{"compound": "Sc2Mg2Ni", "space_group": "I4/mmm, #139", "method": "r²SCAN", "Sc–Ni nearest-neighbor distance [angstrom]": 2.72, "nearest-neighbour spacing d(Mg–Mg) [angstrom]": 3.11}
{"compound": "V2FeNiIr2Al2", "space_group": "P-4m2, #115", "method": "r²SCAN", "Ir 5d electron count per atom (filled states)": 8.0, "occupied Ir 5d band centre relative to E_F [eV]": -4.05, "Al 3p electron count per atom (filled states)": 2.6, "occupied Al 3p band centre relative to E_F [eV]": -4.28}
{"compound": "Ba2ScO3Cl", "space_group": "P4/nmm, #129", "method": "r²SCAN", "electric field gradient V_zz at Sc [×10²¹ V/m²]": 4.40, "Sc-site field-gradient asymmetry parameter": 0.00, "magnitude of the Sc quadrupole coupling constant [MHz]": 23.4, "maximum scandium nuclear quadrupole resonance (NQR) frequency [MHz]": 5.01, "electric field gradient V_zz at Cl [×10²¹ V/m²]": 1.44, "Cl-site field-gradient asymmetry parameter": 0.00}
{"compound": "CsVP2S7", "space_group": "C2", "method": "r²SCAN", "hydrostatic pressure coefficient of the energy gap [meV/GPa]": -22.8, "theoretical band gap volume deformation potential [eV]": 0.30, "theoretical hydrostatic deformation potential of the lowest direct gap (dE/d ln V) [eV]": 0.37, "fractional change in magnetic moment per fractional change in volume": 0.09, "inverse volume compressibility [GPa]": 13.1}
{"compound": "GaGeBr5", "space_group": "Cc, #9", "method": "r2SCAN+rVV10", "Ga–Br nearest-neighbor distance [angstrom]": 2.30, "Ge–Br nearest-neighbor distance [angstrom]": 2.35}
{"compound": "Cu3Au4Zn", "space_group": "I4/mmm, #139", "method": "r²SCAN", "Fermi-level density of states g(E_F) in the presence of SOC [per eV per atom]": 0.28}
{"compound": "Ag3NiSb3S8", "space_group": "R-3m, #166", "method": "r²SCAN", "fractional change in magnetic moment per fractional change in volume": 0.09, "inverse volume compressibility [GPa]": 70.7}
{"compound": "YPd15Bi4", "space_group": "P4/mmm, #123", "method": "r²SCAN", "average Bader volume of Y [Å³]": 13.2, "average Bader volume of Pd [Å³]": 17.1, "average Bader volume of Bi [Å³]": 18.9}